Calculated properties

1. diffusion of the interstitial B along the coincidence interface of tetragonal MoSi2(110) with Si-terminated 3C-SiC(111), 4:9 coincidence cell, rotation angle 0.1°, SiC strained by -2% and -2.3%: RPBE (remark: the same calculation in r2SCAN missed its lab check; an idealized interface) defect segregation energy, E_seg, from the MoSi2 bulk to the boundary (negative for attraction) -1.40 eV
2. fourth transition state in the aqueous cleavage of the Si-N bond of Si(NH2)2(OH)-NHSiH3 (a cluster model of silicon nitride) by H3PO4, 3 further explicit waters, etchant at 1 mol/L, associative path; at this point: 3 H transfers: ωB97M-V/SMD//B3LYP-D4 Si-N Wiberg bond order (bond to the leaving group) 0.62, q_IAO(central Si) 1.74 e, leaving N atom charge (IAO) -1.15 e
3. intact N2 molecule in the interstitial space of amorphous In–Ga–Zn oxide (In/Ga/Zn = 2/1/1), mean across sites adjacent to voids: HSE06 + transition-state theory with r2SCAN prefactors (remark: a learned potential made the glass; not checked against measurements; a lower hop is often missed; one hop doesn't show how mobile it is) common logarithm of the N2 jump rate over the lowest barrier, per second, 100 °C, charge state 0 -12.9, common logarithm of the N2 jump rate over the lowest barrier, per second, 250 °C, charge state 0 -5.8, common logarithm of the N2 jump rate over the lowest barrier, per second, 400 °C, charge state 0 -1.9
4. diamond cubic Si in Fd-3m, S on Si's site next to interstitial F, charge 0, spin 1/2, about Cs symmetry, nucleus: Si with 4 Si at 2.36 to 2.37 Å, 8.06 Å from the atom with the most spin: DD-PBE0 on HSE06 geometries (remark: probably depends on the cell's size; sensitive to the k-mesh) N↑ − N↓ in the atom's Voronoi cell 0.006 electrons
5. rhodium aluminide in Pm-3m, cubic, vacancy-mediated Zr diffusion, substituting for Al, as a complex with a vacant Al site: RPBE on r2SCAN geometries (remark: not checked against measurements; activation energies built on it missed their lab check) migration energy for three-dimensional diffusion 2.19 eV, highest saddle-point energy for solute jumps, relative to the most stable solute–vacancy pair 2.19 eV
6. bare W(110), F atom (bonded to 2 W of the surface; one of 3 alike) of the adsorbed product of the step WF4* → WF3* + F* (earlier: WF6 dissociates at its bond to F, then the fragment gives F to the face), coverage 0.88 per nm²: PBEsol ΔSCF on r2SCAN+rVV10 geometries (remark: not checked against measurements; the product may have lower forms) BE(F 1s) + Φ(adsorbate-free surface) − BE(F 1s, F bonded to W in WF6 gas) -3.89 eV
7. thermal ALD of CuAl2 on Al/Cu-terminated θ-CuAl2(101) from [Cu(Me-amd)]2, then Al(CH3CH(CH2)CH3)3, doses: 10 Pa for 2 s then 100 Pa for 10 s, with 5 s purges, Me-amd: N,N'-dimethylacetamidinate: a mean-field microkinetic model on optB88-vdW//rev-vdW-DF2 (worse than guessing on published processes) (remark: this model missed its lab check; growth from the precursor alone may be false; the precursor already loosens a ligand as it lands; the model has no sink for the precursor's carbon, so any that stays limits growth; saturation is unsure, as dense layers rebuild the surface; no growth of CuAl2, with solid C favoured; that may be false, as this functional puts deposition too far uphill; the co-reactant alone keeps depositing its own metal) net Al atom uptake per ALD cycle at 100 °C 0.00 atoms/nm², net Cu atom uptake per ALD cycle at 100 °C 0.012 atoms/nm²
8. amorphous InGaZnO4 with an amorphous SiO2 overlayer, O atom (bonded to 1 H at 0.97 Å and 2 In at 2.09 to 2.13 Å; bonded to the added H; 0.9 Å into the amorphous InGaZnO4 from the interface) at a Ga vacancy with added 2 H (charge +1; 2.1 Å into the amorphous InGaZnO4 from the interface) in a stack: r2SCAN ΔSCF on HSE06 geometries (remark: atoms' shifts narrowly missed their lab check; one small model of the interface; includes a wider rearrangement of the stack; an unsure alignment; atoms move off their sites) ΔBE(O 1s) vs. the interior mean of defect-free amorphous InGaZnO4 1.43 eV
9. 13.1 O atoms nm⁻² on initially bare Si0.5Ge0.5(100) with p(2×2) buckled dimers, removal of one surface atom as Si(g), surface unit cell of 1.23 nm²: HSE06//r2SCAN+rVV10 (remark: not checked against measurements; a rebuilt layer, which a real surface needn't reach; an upper bound; one random arrangement of the alloy) removal energy of the most easily removed site found, with surface species providing any ligands 6.58 eV
10. bixbyite (Ia-3) In2O3 with a hydroxylated (111) face carrying bridging OH at an areal density of 3.4 nm⁻², surface In atom (bonded to 5 O; 1.5 Å below the adsorbate-free surface's top heavy atom) beside the adsorbed product of the step O-GaMe2* + H2O → O-GaMe(OH)* + CH4 (earlier: GaMe3 binds at O-H and loses Me as CH4), areal coverage of 0.56 per square nanometer: HSE06 ΔSCF on r2SCAN+rVV10 geometries (remark: its lab check passed, but had no case like this; the product may have lower forms) In 3d5/2 core-level shift with respect to the substrate line 0.56 eV
11. wurtzite gallium(III) nitride, Na-for-Ga substitution (Na_Ga), charge state +1, 3 unpaired electrons, free-carrier scattering neglected, defect concentration 1 × 10²⁰ cm⁻³, T = 300 K, RTA: r2SCAN + T-matrix and Boltzmann transport (remark: this method missed its lab check on dopants that give free carriers; the defect's scattering is probably a little low; leaves out scattering by the defect's spin or reorientation; the change in the bonds probably reaches beyond the atoms calculated; sensitive to a small gap between the defect's levels) 50% accumulation frequency of the lattice thermal conductivity 1.9 THz, phonon mean free path (MFP) at which cumulative κ reaches 50% of the total 660 nm
12. transition state of the gas-phase ligand exchange V(N(CH3)2)4 + SiH2Cl2 → V(N(CH3)2)3Cl + SiH2ClN(CH3)2, doublet pathway: ωB97X-D3(BJ) distance between the Si and N atoms of the bond being made 1.89 Å, forming-bond Si-N Mayer BO 0.70